Simulation summary

Sn_In (site 2 of 6) in As₅GaIn₆N₂ (space group Cm, No. 8) (substituted fraction x = 1/18) was studied in DFT-r2SCAN, where its cell parameter a equals 7.022 Å, its unit-cell edge length b equals 4.054 Å, its c-axis lattice parameter equals 23.55 Å, its ⟨dNN⟩ (dopant site, 4-fold coordination) equals 2.580 Å and its ΔV/V (per-atom volumes) equals 0.500 %.
Within DFT-PBEsol, Al₈Fe₄Hf (space group I4/mmm, No. 139) is found to have a cell parameter a of 8.491 Å and a c-axis lattice parameter of 4.922 Å.
Ge substituting for Sb in Ba2LaSbO6 (space group C2/m) (1 in 4) was studied in DFT-r2SCAN, where its cell parameter a equals 10.51 Å, its unit-cell edge length b equals 6.062 Å, its c-axis lattice parameter equals 6.132 Å, its ⟨dNN⟩ (dopant site, 6-fold coordination) equals 1.923 Å and its ΔV/V (per-atom volumes) equals -1.214 %.
Ga_Sn in CaNi₄Sn₂ (space group I4/mcm, No. 140) (substituted fraction x = 1/8) was studied in DFT-r2SCAN, where its cell parameter a equals 7.615 Å, its c-axis lattice parameter equals 7.723 Å, its ⟨dNN⟩ (dopant site, 8-fold coordination) equals 2.508 Å and its ΔV/V (per-atom volumes) equals -1.535 %.
Within DFT-r2SCAN, Pd_Ta in M-type O₄TaY (substituted fraction x = 1/4) is found to have a cell parameter a of 6.897 Å, a unit-cell edge length b of 10.91 Å, a c-axis lattice parameter of 5.040 Å, a ⟨dNN⟩ (dopant site, 4-fold coordination) of 1.943 Å and a ΔV/V (per-atom volumes) of -0.515 %.
Within DFT-r2SCAN, Cd_Zn (site 1 of 3) in Ag₃SnSr₂Zn₄ (space group C222, No. 21) (substituted fraction x = 1/12) is found to have a cell parameter a of 6.314 Å, a unit-cell edge length b of 6.319 Å, a c-axis lattice parameter of 11.22 Å, a ⟨dNN⟩ (dopant site, 4-fold coordination) of 2.758 Å and a ΔV/V (per-atom volumes) of 1.204 %.
Within DFT-r2SCAN, Cr_Fe in FeMn (space group P-6m2, No. 187) (substituted fraction x = 1/18) is found to have a cell parameter a of 2.450 Å, a c-axis lattice parameter of 3.906 Å, a ⟨dNN⟩ (dopant site, 12-fold coordination) of 2.447 Å and a ΔV/V (per-atom volumes) of 0.457 %.
In₃PtTi₁₂ (space group P4/mmm, No. 123) was studied in DFT-r2SCAN, where its cell parameter a equals 4.120 Å and its c-axis lattice parameter equals 16.45 Å.
Zn_Ga in F₆GaNa₃ (space group R-3, No. 148) (substituted fraction x = 1/4) was studied in DFT-r2SCAN, where its cell parameter a equals 5.636 Å, its c-axis lattice parameter equals 13.65 Å, its ⟨dNN⟩ (dopant site, 6-fold coordination) equals 1.933 Å and its ΔV/V (per-atom volumes) equals 0.381 %.
In the lab, B2Ta (P6/mmm) shows a = 3.098 Å (hexagonal). hexagonal B₂Ta was studied in DFT-r2SCAN, where its cell parameter a equals 3.088 Å and its c-axis lattice parameter equals 3.311 Å.
Within DFT-PBEsol, CoPt5Cu4 (space group P4/mmm) is found to have a cell parameter a of 2.720 Å, a c-axis lattice parameter of 17.84 Å, a density of 16.20 g/cm3, an average nearest-neighbor distance of 2.615 Å and a min. internuclear distance of 2.597 Å.
Within DFT-r2SCAN, CsRb3Cd2Sn2 (space group Pm) is found to have a cell parameter a of 7.152 Å, a unit-cell edge length b of 6.785 Å, a c-axis lattice parameter of 7.413 Å and a cell angle beta (conventional cell) of 105.9 deg.
Cd_Mg in CaMg₂Y₃ (space group P4/mmm, No. 123) (substituted fraction x = 1/8) was studied in DFT-PBEsol, where its cell parameter a equals 3.733 Å, its c-axis lattice parameter equals 12.61 Å, its ⟨dNN⟩ (dopant site, 8-fold coordination) equals 3.211 Å and its ΔV/V (per-atom volumes) equals -0.400 %.
Within DFT-r2SCAN, ordered Ga₀.₂₅Al₀.₇₅As₀.₅Sb₀.₅ (space group P3m1, No. 156) is found to have a cell parameter a of 4.180 Å and a c-axis lattice parameter of 13.79 Å.
Within DFT-r2SCAN, Ta_Cu in Cu₂S₄SiZn (space group Pmn2₁, No. 31) (12.5% Ta-doped) is found to have a cell parameter a of 7.356 Å, a unit-cell edge length b of 6.492 Å, a c-axis lattice parameter of 6.122 Å, a ⟨dNN⟩ (dopant site, 4-fold coordination) of 2.395 Å and a ΔV/V (per-atom volumes) of 2.010 %.
Within DFT-r2SCAN, Ti_Mo in FeGaMo (space group P-62m, No. 189) (substituted fraction x = 1/9) is found to have a cell parameter a of 6.986 Å, a c-axis lattice parameter of 2.788 Å, a ⟨dNN⟩ (dopant site, 13-fold coordination) of 2.715 Å and a ΔV/V (per-atom volumes) of 0.226 %.